First-principles data

crystal  symmetry  case  method  remark  formation energy [eV per atom]  observed
LiLaZrTiO6  P2/m, No. 10  -  MACE-MPA-0 (machine-learned potential)  -  -3.2  -
FeTe (ferrous telluride)  P6_3/mmc, No. 194  -  SevenNet-l3i5 (machine-learned potential)  -  0.0  -
Y4Fe2CoIn16  P4/mmm, No. 123  -  PBE  -  -0.2  -
W3MoO12  P4, No. 75  -  r2SCAN  -  -2.2  -
In2GaAl3N6  Cm, No. 8  -  PET-OMat-S (machine-learned potential)  -  -0.8  -
HfSi3O8  Immm, No. 71  -  PBE  doubtful: it includes the strain energy of another functional's geometry  -2.7  -
ScHf3Al12  P4mm, No. 99  -  PBEsol  doubtful: it includes the strain energy of another functional's geometry  -0.4  -
SnGeTe4  -  sheet  PBE+D3  doubtful: it includes the strain energy of another functional's geometry  0.1  -
CuO  F-43m  -  PBEsol  -  -0.4  CuO (tenorite, C2/c): formation enthalpy -157.3 kJ/mol (298 K)
Na2PdAs2  Cmcm, No. 63  -  PBEsol  -  -0.4  -
Ni6SiS2  I4mm  -  PET-OMat-S (machine-learned potential)  -  -0.4  -
InBSCl4  F-43m, No. 216  -  PBE  -  -0.3  -
TmCu2In  Fm-3m, No. 225  -  PBEsol  -  -0.2  -
ZrTi2S4Se2  P3m1, No. 156  -  PBE+D3(BJ)  -  -1.4  -
Sm3Fe9Ge9Si  Cm, No. 8  -  PBE  -  -0.2  -
Pb2ZrTiO6 (lead zirconate titanate 50/50)  R3m, No. 160  -  LDA  doubtful: it includes the strain energy of another functional's geometry  -2.7  -
ScNi6O8  P-1  -  PBE+U  -  -1.4  -
BiTe3  R3m, No. 160  -  SCAN  doubtful: it includes the strain energy of another functional's geometry  0.1  -
Bi2InGaO6  P-3m1, No. 164  -  MACE-MPA-0 (machine-learned potential)  -  -1.2  -
NbSSe  P3m1, No. 156  -  r2SCAN+rVV10  -  -1.1  -
Na2EuIn4  Cmcm, No. 63  -  PBE+U  -  -0.2  -
SnSSe  P63mc  -  PBE+D3(BJ)  -  -0.4  -
Mn2HfTiO6  R3  -  PBEsol  -  -2.6  -
LaYAl2O6  P4/mmm, No. 123  -  PBE  -  -3.3  -